First-principles data

rhombohedral Sb₂Te₃, Ti incorporated on the Sb sublattice (Ti_Sb), each chemical potential set to the energy per atom of the pure element; HSE06 hybrid DFT (remark: an unsure finite-size correction; a hybrid suits this metal reservoir poorly; not checked against measurements); formation energy (E_F = E_g/2) -1.89 eV; favoured charge state with the Fermi energy at the middle of the band gap 0.00 e; charge-state 0 formation energy (E_F at the VB maximum) -1.89 eV
MgO (space group Fm-3m), P on O's site, charge +2, spin 1/2, about C2 symmetry, nucleus: O with 6 Mg at 2.07 to 2.14 Å, 3.24 Å from the atom with the most spin, mean of 2 alike; PBEsol on HSE06 geometries (remark: this charge is never the stable one); isotropic ¹⁷O hyperfine constant A_iso -3.32 MHz; anisotropic part b of the ¹⁷O hyperfine interaction (A∥ = a_iso + 2b) -2.84 MHz; nuclear quadrupole coupling constant of ¹⁷O 0.52 MHz; site spin magnetisation (Voronoi-cell integration) 0.017 electrons
one Y atom on free-standing pristine monolayer 1H-MoS2; rev-vdW-DF2 on r2SCAN+rVV10 geometries (remark: the same calculation in r2SCAN+rVV10 missed its lab check); −ΔE_ads at the most stable site, relative to the free atom 2.53 eV; saddle-point energy for permeation relative to the free atom 1.88 eV
InGaZnO₄ (amorphous, low density, 5.24 g/cm³), In atom (neighbours O at 2.03, 2.16, 2.21 and 2.24 Å; nearest metal In at 3.03 Å; 2.46 Å from the defect) at an O vacancy (charge +1; the missing O was bonded to 2 In and 2 Zn; nearest metals In at 2.2 Å, Zn at 2.4 Å, In at 2.5 Å, Zn at 2.6 Å and Ga at 3.7 Å); HSE06 on r2SCAN geometries (remark: not checked against measurements; a learned potential made the glass; this method's Ga and In couplings were 30 to 70% too small in two measured radicals; the isotropic part lacks core polarization; this form is never the stable one in HSE06); A_iso(¹¹⁵In) 1874 MHz; principal ¹¹⁵In hyperfine coupling constant of least magnitude 1825 MHz; principal ¹¹⁵In hyperfine coupling constant of intermediate magnitude 1830 MHz; principal value of A(¹¹⁵In) with the largest magnitude 1965 MHz
gaseous AsMe2, name: dimethylarsenic; ωB97M-V//ωB97X-D3(BJ) (remark: not checked against measurements); vertical ionization potential 7.89 eV; vertical first electron affinity 0.55 eV; adiabatic electron affinity (AEA) 0.64 eV; vertical photodetachment energy of the anion 0.65 eV
breaking of the Si-O bond in a cluster model of SiO₂, Si(OH)₂F-OSiH₃, on reaction with NH₂O⁻ in the aqueous phase, 3 additional explicit water molecules, 1 M etchant, associative mechanism; r2SCAN-D4/SMD//B3LYP-D4 (remark: this method missed its lab check; the change with temperature is unreliable); base-10 logarithm of the per-bond Eyring rate in s⁻¹ at 80 °C and an etchant concentration of 1 mol L⁻¹ 3.4
GaAs, P incorporated on the Ga sublattice (P_Ga), defect charge of +2; HSE06 (partly with r2SCAN force constants) + T-matrix (remark: not checked against measurements; the defect's scattering is probably a little low; a weak resonance can come from the cell's size); phonon frequency at the scattering resonance 3.6 THz
CH₂(a) → CH(a) + H(a) on the Rh(111) facet; harmonic transition-state theory on rev-vdW-DF2 (remark: this method missed its lab check on barriers); lg(k_fwd/s⁻¹) at 200 °C 12.9; lg(k_fwd/s⁻¹) at 300 °C 13.0; lg(k_fwd/s⁻¹) at 400 °C 13.0; log10 of the backward rate constant in site⁻¹ s⁻¹ at 300 °C and unit coverages 7.5
O vacancy near the interface of SiO₂ on the polar faces of 4H-SiC, 0.7 Å into the amorphous SiO2 from interface 2, the C face, (000-1), of 4H-SiC against SiO2, at a site bonded to 1 C + 1 Si; HSE06 hybrid DFT (remark: one site in one model; the defect moves or rebonds away from this site); total spin magnetization in charge state -2 0.00 μ_B; min. C-Si distance across vacancy (charge state -2) 3.10 Å
amorphous SiO₂ film surface with an areal OH density of 4.1/nm², reaction C5H15N2OSi* + H* → C5H16N2OSi at a full inhibitor layer of tris(dimethylamino)(methyl)silane (bound by SiMe(NMe2)3 + H* → SiC5H15N2* + C2H7N; 1.4 per nm²), 1.45 nm² periodic slab model; HSE06-D3(BJ)//r2SCAN+rVV10 (remark: r2SCAN+rVV10 missed its lab check on layers' densities and losses; one patch of a glass that a learned potential made; the slab has a lower form); ΔE_rxn (separated products) 5.11 eV
F at the Σ11 (332)[1-10] symmetric tilt grain boundary in bcc Mo, substituting for Mo 1.4 Å from the boundary plane, one solute atom per 0.93 nm²; r2SCAN meta-GGA (remark: this method missed its lab check); energy of the segregated solute minus that of the solute on a substitutional site in bulk Mo -1.47 eV
gas-phase reaction Al(CH3)ClF → Al(CH3)Cl + F; a collision-limit estimate on PBE0-D3(BJ) with Lindemann falloff (remark: not checked against measurements); decadic logarithm of the maximum rate coefficient in s⁻¹ at 300 °C in 100 Pa of N₂ -40.4
Ce-doped tetragonal ZrO₂ (P42/nmc) with 18.8% of the cation sites substituted, zero external stress, random alloy modelled by one Zr₂₆Ce₆O₆₄ SQS; DFT-LDA (remark: not checked against measurements); calculated band-gap energy (counting any defect levels) 2.3 eV
Mg-substituted polar orthorhombic Hf₀.₅Zr₀.₅O₂ with Mg on 3.12% of cation sites and 1.56% of the O sites vacant to compensate it, (001) layer strained biaxially by -3%, random alloy modelled by a single Zr₁₆Hf₁₅MgO₆₃ SQS, no domain walls, long axis as 1 and polarization direction as 3, fluorite taken as the nonpolar reference; DFT (PBEsol) (remark: not checked against measurements); stiffness tensor element c44 83 GPa; stiffness tensor element c55 94 GPa; stiffness tensor element c66 138 GPa
SiO₂/relaxed Si₀.₂₅Ge₀.₇₅(001), Si atom (bonded to 2 Si at 2.39 to 2.43 Å and 2 Ge at 2.42 to 2.44 Å; 2.3 Å into the Si0.25Ge0.75 from the interface) in a stack; HSE06 hybrid DFT (remark: one small model of the interface; the alloy is an ordered stand-in); ground-state Si partial charge from intrinsic atomic orbitals -0.08 e
AgSr (space group Pnma, orthorhombic), relaxed using the r2SCAN functional, b the shortest axis and a the longest; DFT (PBEsol); Sharvin conductance per unit area through the (111) plane 0.349 ×10¹⁵ S/m²
HfO₂:Si (6.25 cat%) in the monoclinic P21/c phase, zero external stress, random alloy modelled by one Hf₃₀Si₂O₆₄ SQS; DFT-LDA (remark: not checked against measurements); minimum pseudocubic lattice parameter 5.053 Å; intermediate pseudocubic lattice constant 5.067 Å; longest pseudocubic lattice parameter 5.260 Å
m-ZrO₂, Ti incorporated on the Zr sublattice (Ti_Zr), charge +2, spin 1, about C1 symmetry, nucleus: Ti with 7 O at 1.89 to 2.17 Å, part of the defect, 2.11 Å from the atom with the most spin; HSE06 hybrid DFT (remark: transition-metal guests' couplings missed their lab check; a lower, rearranged state exists; much of the isotropic part may be the PAW potential's error; the orbital term is left out, and may be large); principal value of A(⁴⁷Ti) with the smallest magnitude 3.07 MHz; ⁴⁷Ti hyperfine matrix eigenvalue with the second-largest absolute value 3.31 MHz; principal value of A(⁴⁷Ti) with the largest magnitude 3.41 MHz; core-polarization contribution to the ⁴⁷Ti isotropic hyperfine coupling -1.57 MHz
SiO₂/Si₀.₇₅Ge₀.₂₅(001) stack with the Si₀.₇₅Ge₀.₂₅ coherently strained to silicon, Ge atom (bonded to 3 Si at 2.38 to 2.39 Å and 1 Ge at 2.42 Å; 3.7 Å from the defect's centre; 4.8 Å into the Si0.75Ge0.25 from the interface) at a Si vacancy (charge -1; spin moment 1 μB; 4.8 Å into the Si0.75Ge0.25 from the interface) in a stack; r2SCAN ΔSCF on HSE06 geometries (remark: atoms' shifts narrowly missed their lab check; one small model of the interface; the alloy is an ordered stand-in; the mean of any spin-split line); XPS binding-energy shift of Ge 2p from the same atom's defect-free value -0.53 eV
Au5/Ir(111), most stable cluster geometry obtained, surface reaction not included; r2SCAN+rVV10 (remark: this method missed its lab check; a larger cell may hold a lower, longer shape); binding energy of one atom to the rest of the adsorbed cluster, relative to an isolated adatom (positive if bound) 0.37 eV
surface obtained from bare a-HfO₂ by exchanging 2.5 O per nm² for 2 F apiece, in-plane supercell area: 1.20 nm2; r2SCAN+rVV10 (remark: a rebuilt layer, which a real surface needn't reach; from a provisional projection; one patch of a glass that a learned potential made); mean ICOHP of the intact Hf–O back bonds before modification, for surface Hf bonded to 1 F of the added atoms -4.60 eV; average Hf-O back-bond ICOHP after surface modification (unbroken bonds, surface Hf with 1 added F) -4.56 eV
GaN, vacancy on the Ga sublattice (V_Ga), spin-polarized, total moment 3 μB at charge state 0 and 2 μB at charge state -1; DD-r2SCAN (remark: the spin is unsure); generalised configuration coordinate offset ΔQ between the 0 and -1 charge states 1.70 amu^½ Å; maximum atomic displacement between charge states 0 and -1 0.12 Å
layered hexagonal (held flat) AlN, clamped to the wurtzite phase's (0001) plane at -2% biaxial strain; r2SCAN+rVV10; effective coordination number of aluminum 3.2; average length of bonds to Al 1.768 Å; effective coordination number of nitrogen 3.2; average length of bonds to N 1.768 Å
romarchite (SnO), Br incorporated on the O sublattice (Br_O); r2SCAN+rVV10; bromine Bader net charge at a total defect charge of +1 -0.56 e